{"formula": "non-crystalline InGaZnO4", "case": "Ga atom (bonded to 5 O; 3.26 Å from the defect) at interstitial H (charge -1; as H on metal; nearest metals Ga at 1.6 Å, Zn at 2.0 Å, Ga at 2.8 Å, In at 3.0 Å and Ga at 3.3 Å)", "xc": "HSE06 on r2SCAN geometries", "remark": "such values missed their lab check; a learned potential made the glass; usually not the lowest form at this charge; includes a lasting rearrangement of the glass", "⁷¹Ga quadrupole coupling constant (C_Q) [MHz]": 25.4}